PET-OMat-S (machine-learned potential) predicts that Li2TlGaTe4 (I-4) has a volume of 33.1 Å³/atom.

r²SCAN+SOC gives KNaS (Pnma) a volume of 34.3 Å³/atom.

r2SCAN predicts that Cu3SbTe3S (R3m) has a volume of 25.7 Å³/atom.

SCAN+rVV10 gives SnPbSi2CGe3 (Cm) a volume of 21.7 Å³/atom.

PBEsol gives BaAl2AgSi (I4mm) a volume of 21.5 Å³/atom.

SevenNet-0 (machine-learned potential) gives MgCd2ZnSe4 (R3m) a volume of 27.6 Å³/atom.

r²SCAN+SOC predicts that LaAuGa6 (P4/mmm) (20 GPa) has a volume of 16.7 Å³/atom.

PET-MAD-S 1.6 (machine-learned potential) gives Ag2Zn3 (P-3m1) a volume of 17.3 Å³/atom.